Task: estimate the r²SCAN+D3(BJ) result for CsKGe2Br6 (Pm) (-3% uniaxial strain along [100], other dimensions held).
Answer: electron effective mass 0.53 m₀

Task: estimate the r2SCAN result for ilmenite-type MnGeO3 (R-3).
Answer: electron effective mass 0.33 m₀

Task: estimate the PBE result for SnSi5Ge6 (Cm).
Answer: electron effective mass 0.10 m₀

Q: What does SCAN give for PbSnNF (Amm2, orthorhombic)?
A: The electron effective mass is 0.26 m₀.

Task: estimate the PBE result for CsAuF2 (R-3m).
Answer: electron effective mass 0.53 m₀

Q: What does r2SCAN give for Pb4SSeTe2 (Pmm2, orthorhombic) (-0.8% biaxial strain in the (010) plane) (remark: doubtful)?
A: The electron effective mass is 0.17 m₀.

Task: estimate the PBEsol result for KCaZrTaO6 (F-43m, cubic).
Answer: electron effective mass 0.46 m₀

Task: estimate the r2SCAN result for Ge3Si (R3m, rhombohedral) (remark: doubtful).
Answer: electron effective mass 0.16 m₀

Q: What does SCAN give for the barium zirconium titanium oxide Ba2ZrTiO6 (Fm-3m, cubic) (+1.5% biaxial strain in the (001) plane)?
A: The electron effective mass is 0.68 m₀.

Q: What does PBE give for Sn4Ge2SeTe5 (P3m1, trigonal) (+3% biaxial strain in the (0001) plane, other dimensions held) (remark: doubtful)?
A: The electron effective mass is 0.31 m₀.

Task: estimate the PBE result for the lanthanum scandium aluminum oxide La2ScAlO6 (P4/mmm, tetragonal).
Answer: electron effective mass 0.68 m₀

Task: estimate the PBE result for Li2Si2O5 (Ccc2, orthorhombic).
Answer: electron effective mass 0.57 m₀

Q: What does LDA give for a two-dimensional crystal of scandium chloride ScCl3?
A: The electron effective mass is 1.64 m₀.

Task: estimate the WC result for Al2AsSb (P3m1, trigonal).
Answer: electron effective mass 0.09 m₀

Q: What does PBEsol give for the yttrium scandium aluminum nitride Y2Sc2AlN5 (Cm, monoclinic)?
A: The electron effective mass is 0.26 m₀.

Q: What does revPBE give for ZrP2S6 (Fdd2, orthorhombic)?
A: The electron effective mass is 1.67 m₀.

Task: estimate the PBEsol result for YLuAl2O6 (P-3m1).
Answer: electron effective mass 0.38 m₀

Task: estimate the PBEsol+D3(BJ) result for the gallium aluminum arsenide GaAl2As3 (I-4m2, tetragonal) (+2% uniaxial strain along [001]).
Answer: electron effective mass 0.32 m₀

Task: estimate the r²SCAN+D3(BJ) result for Al2SeS (P3m1, trigonal) (+1.5% biaxial strain in the (0001) plane).
Answer: electron effective mass 0.51 m₀

Task: estimate the PBE result for the strontium hafnium tin oxide Sr2HfSnO6 (P4/mmm, tetragonal) (remark: doubtful).
Answer: electron effective mass 0.31 m₀

Task: estimate the AM05 result for ZnSiCl6 (P-3, trigonal).
Answer: electron effective mass 1.56 m₀

Task: estimate the MS2 result for Ga2Ge2O7 (Fd-3m, cubic).
Answer: electron effective mass 0.15 m₀

Q: What does PBE+D3(BJ) give for Ga3AlP3As (Cm, monoclinic) (+3% biaxial strain in the (001) plane)?
A: The electron effective mass is 0.09 m₀.

Task: estimate the WC result for B1 KI.
Answer: electron effective mass 0.32 m₀
Experiment gives it an electron mass of 0.4 m_e (band mass, cyclotron resonance).